DFT results

compound, symmetry, method, result
BaAgBiSeS2, Pm, MACE-MPA-0+D3(BJ) (machine-learned potential), "Voigt–Reuss–Hill shear modulus 19.70 GPa; Hill Young's modulus EH 51.25 GPa; highest phonon frequency at q = 0 for the cell used in the calculation 243.2 1/cm; E_mix (ref. BaAgBiSe3 and BaAgBiS3, both P21/m) 12.31 meV atom⁻¹; Voigt-Reuss-Hill Poisson ratio ν_VRH 0.301; longitudinal wave speed cL in a polycrystal 3.350 km s⁻¹"
Y2Sc2Sn2N, I4/mmm, PET-OMat-S (machine-learned potential), Voigt–Reuss–Hill shear modulus 47.89 GPa; Hill Young's modulus EH 118.9 GPa; elastic tensor component C11 148.0 GPa; elastic tensor component C12 45.09 GPa; elastic tensor component C13 40.64 GPa; elastic tensor component C33 141.9 GPa
HfTiB4, P6/mmm, PET-OMAD-S (machine-learned potential), Voigt–Reuss–Hill shear modulus 230.5 GPa; Hill Young's modulus EH 515.5 GPa; elastic tensor component C11 583.9 GPa; elastic tensor component C12 45.64 GPa; elastic tensor component C13 95.11 GPa; elastic tensor component C33 401.9 GPa
Cd5PbSSe5, R3, PET-MAD-S 1.6 (machine-learned potential), Voigt–Reuss–Hill shear modulus 9.62 GPa; Hill Young's modulus EH 26.77 GPa; elastic tensor component C11 59.08 GPa; elastic tensor component C12 41.91 GPa; elastic tensor component C13 32.73 GPa; elastic tensor component C33 45.87 GPa
BaYO2Cl, P4mm, PET-MAD-S 1.6+D3(BJ) (machine-learned potential), Voigt–Reuss–Hill shear modulus 21.67 GPa; Hill Young's modulus EH 56.73 GPa; elastic tensor component C11 98.33 GPa; elastic tensor component C12 47.99 GPa; elastic tensor component C13 36.04 GPa; elastic tensor component C33 47.83 GPa
HfTa2NbC4, P4/mmm, SevenNet-l3i5 (machine-learned potential), Voigt–Reuss–Hill shear modulus 164.9 GPa; Hill Young's modulus EH 417.2 GPa; elastic tensor component C11 506.4 GPa; elastic tensor component C12 253.0 GPa; elastic tensor component C13 127.1 GPa; elastic tensor component C33 637.1 GPa
MgPb2SnSe4, C2/m, GGA-PBEsol, Voigt–Reuss–Hill shear modulus 28.44 GPa; Hill Young's modulus EH 72.84 GPa; Voigt-Reuss-Hill Poisson ratio ν_VRH 0.281; longitudinal wave speed cL in a polycrystal 3.653 km s⁻¹; polycrystalline transverse sound velocity 2.017 km s⁻¹
CsCuClI, Cmcm, MACE-MPA-0 (machine-learned potential), Voigt–Reuss–Hill shear modulus 6.79 GPa; Hill Young's modulus EH 17.44 GPa; highest phonon frequency at q = 0 for the cell used in the calculation 213.8 1/cm; Voigt-Reuss-Hill Poisson ratio ν_VRH 0.283; longitudinal wave speed cL in a polycrystal 2.310 km s⁻¹; polycrystalline transverse sound velocity 1.270 km s⁻¹
LaYAg2, P4/mmm, PET-OMat-S (machine-learned potential), Voigt–Reuss–Hill shear modulus 20.40 GPa; Hill Young's modulus EH 54.61 GPa; elastic tensor component C11 75.77 GPa; elastic tensor component C12 44.44 GPa; elastic tensor component C13 45.75 GPa; elastic tensor component C33 83.91 GPa
TiAuAl, P-6m2, MACE-MPA-0 (machine-learned potential), Voigt–Reuss–Hill shear modulus 52.73 GPa; Hill Young's modulus EH 138.6 GPa; energy difference ΔE with respect to the F-43m phase -117.6 meV atom⁻¹; Voigt-Reuss-Hill Poisson ratio ν_VRH 0.315; longitudinal wave speed cL in a polycrystal 4.676 km s⁻¹; polycrystalline transverse sound velocity 2.432 km s⁻¹
Zn3S2Te, I-4m2, PET-OMat-S (machine-learned potential), Voigt–Reuss–Hill shear modulus 26.99 GPa; Hill Young's modulus EH 69.93 GPa; elastic tensor component C11 105.3 GPa; elastic tensor component C12 22.44 GPa; elastic tensor component C13 44.83 GPa; elastic tensor component C33 78.44 GPa
NaAgZnSiTe4, I-4, PET-OMat-S (machine-learned potential), Voigt–Reuss–Hill shear modulus 8.60 GPa; Hill Young's modulus EH 23.64 GPa; elastic tensor component C11 46.45 GPa; elastic tensor component C12 28.22 GPa; elastic tensor component C13 27.50 GPa; elastic tensor component C33 31.98 GPa
ZrCuAg2, I4/mmm, SevenNet-l3i5 (machine-learned potential), Voigt–Reuss–Hill shear modulus 27.49 GPa; Hill Young's modulus EH 76.42 GPa; elastic tensor component C11 137.3 GPa; elastic tensor component C12 103.5 GPa; elastic tensor component C13 107.0 GPa; elastic tensor component C33 132.9 GPa
Sr2AuO2I, R-3m, vdW-DF2, Voigt–Reuss–Hill shear modulus 16.61 GPa; Hill Young's modulus EH 44.27 GPa; elastic tensor component C11 73.68 GPa; elastic tensor component C12 35.29 GPa; elastic tensor component C13 25.75 GPa
Li2MgCl4, Cmmm, PET-OMat-S (machine-learned potential), Voigt–Reuss–Hill shear modulus 13.71 GPa; Hill Young's modulus EH 34.57 GPa; highest phonon frequency at q = 0 for the cell used in the calculation 365.6 1/cm; Voigt-Reuss-Hill Poisson ratio ν_VRH 0.261; longitudinal wave speed cL in a polycrystal 4.459 km s⁻¹; polycrystalline transverse sound velocity 2.535 km s⁻¹
BaMg2P2O8, P-3, WC, Voigt–Reuss–Hill shear modulus 22.37 GPa; Hill Young's modulus EH 61.03 GPa; elastic tensor component C11 110.6 GPa; elastic tensor component C12 61.82 GPa; elastic tensor component C13 57.12 GPa
CdPbPAs, R3m, PET-OMAD-S (machine-learned potential), Voigt–Reuss–Hill shear modulus 16.05 GPa; Hill Young's modulus EH 43.25 GPa; elastic tensor component C11 84.71 GPa; elastic tensor component C12 43.64 GPa; elastic tensor component C13 23.76 GPa; elastic tensor component C33 76.84 GPa
SrBaSi, P42/mmc, SevenNet-0 (machine-learned potential), Voigt–Reuss–Hill shear modulus 6.36 GPa; Hill Young's modulus EH 17.56 GPa; elastic tensor component C11 33.58 GPa; elastic tensor component C12 26.17 GPa; elastic tensor component C13 13.17 GPa; elastic tensor component C33 46.07 GPa
ZrNb2Al, P4/mmm, PET-OMAD-S (machine-learned potential), Voigt–Reuss–Hill shear modulus 50.47 GPa; Hill Young's modulus EH 132.5 GPa; elastic tensor component C11 165.8 GPa; elastic tensor component C12 121.9 GPa; elastic tensor component C13 65.49 GPa; elastic tensor component C33 221.4 GPa
CaMg3Te4, Pm-3m, PET-OMAD-S (machine-learned potential), "Voigt–Reuss–Hill shear modulus 29.17 GPa; Hill Young's modulus EH 71.27 GPa; highest phonon frequency at q = 0 for the cell used in the calculation 223.2 1/cm; E_mix (ref. CaTe and MgTe, both Fm-3m) 35.49 meV atom⁻¹; Voigt-Reuss-Hill Poisson ratio ν_VRH 0.222; longitudinal wave speed cL in a polycrystal 4.141 km s⁻¹"
In3Ga2AlAs6, Pmm2, PET-OMat-S (machine-learned potential), Voigt–Reuss–Hill shear modulus 30.47 GPa; Hill Young's modulus EH 76.93 GPa; Voigt-Reuss-Hill Poisson ratio ν_VRH 0.262; empirically predicted hardness HV 4.601 GPa; longitudinal wave speed cL in a polycrystal 4.348 km s⁻¹; polycrystalline transverse sound velocity 2.468 km s⁻¹
Hg4Se3Te, P3m1, Stillinger-Weber (force field), Voigt–Reuss–Hill shear modulus 16.83 GPa; Hill Young's modulus EH 45.21 GPa; elastic tensor component C11 70.47 GPa; elastic tensor component C12 37.68 GPa; elastic tensor component C13 34.96 GPa; elastic tensor component C33 77.06 GPa
Cd2HgZn3Te6, P3m1, Stillinger-Weber (force field), Voigt–Reuss–Hill shear modulus 19.31 GPa; Hill Young's modulus EH 51.12 GPa; elastic tensor component C11 81.37 GPa; elastic tensor component C12 37.65 GPa; elastic tensor component C13 31.54 GPa; elastic tensor component C33 72.64 GPa
Sc5AlN6, P2/m, GGA-PBEsol, Voigt–Reuss–Hill shear modulus 159.4 GPa; Hill Young's modulus EH 384.1 GPa; Voigt-Reuss-Hill Poisson ratio ν_VRH 0.205; longitudinal wave speed cL in a polycrystal 9.966 km s⁻¹; polycrystalline transverse sound velocity 6.072 km s⁻¹; Debye temperature from elastic constants 904.8 K